Calculated properties

formula	symmetry	method	formation energy [eV atom⁻¹]
Pt2Hf8N7	R3m	r2SCAN meta-GGA	-1.68
CoCuGa2	Fm-3m	r2SCAN meta-GGA	-0.04
tetragonal intermetallic RuPt<sub>8</sub>	I4/mmm	r2SCAN meta-GGA	-0.01
Ba4CeMn3P8O32	C2/m	HSE06 hybrid DFT	-2.54
monoclinic manganese indium chloride (Mn<sub>3</sub>In<sub>2</sub>Cl<sub>8</sub>)	C2/m	r2SCAN+rVV10	-1.44
tetragonal magnesium aluminum tin nitride (MgAl<sub>2</sub>SnN<sub>4</sub>)	P-42<sub>1</sub>c	r2SCAN meta-GGA	-0.98
monoclinic TeSe<sub>5</sub>	C2	r2SCAN+rVV10	-0.01
monoclinic potassium silver lead iodide (K<sub>5</sub>AgPb<sub>3</sub>I<sub>12</sub>)	Pm	HSEsol	-1.09
CeTh7O16	Fm-3m	r2SCAN meta-GGA	-4.13
cubic intermetallic La<sub>6</sub>Pd<sub>16</sub>Al<sub>7</sub>	Fm-3m	r2SCAN meta-GGA	-0.85
tetragonal lithium aluminum antimonide (Li<sub>3</sub>AlSb<sub>2</sub>)	I-42d	r2SCAN meta-GGA	-0.60
rhombohedral rubidium hafnium telluride (Rb<sub>4</sub>Hf<sub>3</sub>Te<sub>8</sub>)	R-3m	r2SCAN+rVV10	-1.05